{"compound": "MoO2Cl2 adsorbed on Mo(110) precovered with 23.2 B per nm²", "system": "1.12 nm² cell", "method": "rev-vdW-DF2", "smallest bond length between Mo of the adsorbate and B of the surface [Å]": 2.47, "smallest bond length between O of the adsorbate and B of the surface [Å]": 1.34, "r_max(Mo–Cl), adsorbate-internal bonds [Å]": 2.30, "r_max(Mo–O), adsorbate-internal bonds [Å]": 1.92}